* La$_6$GeTe$_5$ in C2/m: r2SCAN+rVV10 DOS(E$_F$) 0.52 per eV per atom
* Sr$_2$Sc$_2$Ge$_2$O in I4/mmm: r²SCAN DOS(E$_F$) 0.045 per eV per atom
* CaC2-type lutetium dicarbide: r²SCAN DOS(E$_F$) 0.22 per eV per atom
* Pd$_5$PtCu$_4$ in P4/mmm: r²SCAN DOS(E$_F$) 0.79 per eV per atom
* YAu4Ge2 in Cmmm: r²SCAN DOS(E$_F$) 0.28 per eV per atom
* Ca$_2$Au$_3$Sn$_2$ in R$\bar{3}$m: r²SCAN DOS(E$_F$) 0.32 per eV per atom
* Ho$_5$Bi$_3$ in Pnma: r2SCAN+rVV10 DOS(E$_F$) 0.66 per eV per atom
* CaSc4Ag5 in P4/mmm: r²SCAN DOS(E$_F$) 0.67 per eV per atom
* Nb$_7$Te$_{12}$ in C2/m: r2SCAN+rVV10 DOS(E$_F$) 0.53 per eV per atom
* V2IrPd3 in Pmm2: r²SCAN DOS(E$_F$) 0.73 per eV per atom
* Co$_2$Pt$_2$O$_7$ in Fd$\bar{3}$m: r2SCAN+U DOS(E$_F$) 0.35 per eV per atom
* Fe2Pd9Ag in P4/mmm: r²SCAN DOS(E$_F$) 0.72 per eV per atom
* Sr$_4$Mg$_3$Ir$_2$ in C2/m: r²SCAN DOS(E$_F$) 0.55 per eV per atom
* Sc$_4$Pd$_3$Ag in P4/mmm: r²SCAN DOS(E$_F$) 0.60 per eV per atom
* AlTi$_7$N$_8$ in Fm$\bar{3}$m: r²SCAN DOS(E$_F$) 0.42 per eV per atom
* La$_4$AuGeO in Cmcm: r²SCAN DOS(E$_F$) 0.56 per eV per atom